Calculated properties

formula & symmetry & case & functional & result \\
\hline
cubic Laves phase TaCr$_2$(211) surface & - & no spin & r2SCAN & vacuum work function 4.23 eV \\
rhombohedral Na$_3$VSe$_4$ & R3c & - & r2SCAN+rVV10 & density 3.74 g/cc; energy above the lowest-energy combination of other phases -8 meV atom⁻¹; E$_{coh}$ 3.47 eV/atom \\
orthorhombic V$_6$Mo$_5$Ru & Immm & - & r2SCAN & formation energy -0.21 eV/atom \\
orthorhombic NiAl$_3$Si$_2$O$_{10}$ & Pnn2 & - & r2SCAN & formation energy -2.84 eV/atom \\